Q: What does LAK on r2SCAN geometries give for an O atom (neighbours Zn at 1.96 Å (which has 4 O), Ga at 1.97 Å (5 O), Ga at 1.97 Å (5 O); 2.56 Å from the defect) at an O vacancy holding one H (charge +1; as H on metal; the missing O was bonded to 1 In and 2 Zn; nearest metals Zn at 1.9 Å, In at 1.9 Å, Zn at 1.9 Å, Ga at 3.5 Å and Ga at 3.7 Å) in amorphous In-Ga-Zn oxide (In:Ga:Zn = 1:2:1) (remark: such values missed their lab check; a learned potential made the glass; includes a lasting rearrangement of the glass)?
A: The quadrupole coupling C_Q of ¹⁷O is 5.02 MHz and the field-gradient asymmetry η is 0.46.

Q: What does rev-vdW-DF2//r2SCAN+rVV10 give for the etch step (*Si)3Si(CH3) + HF(g) + HF(g) → (*Si)3SiF + CH4(g) + HF(g) (HF replacing CH3, with a second HF as the proton's relay) on fully CH$_{3}$-capped Si(111) (1:1 ratio of CH$_{3}$ to top-layer Si) (A$_{cell}$ = 1.15 nm²) (remark: not checked against measurements)?
A: The co-adsorption energy of both molecules before reaction (negative if bound) is -0.47 eV, the reaction energy (from the separated reactants to the separated products) is -1.35 eV, the reaction energy (from the separated reactants to the adsorbed products, before desorption) is -1.78 eV and the desorption energy of both gaseous products is 0.42 eV.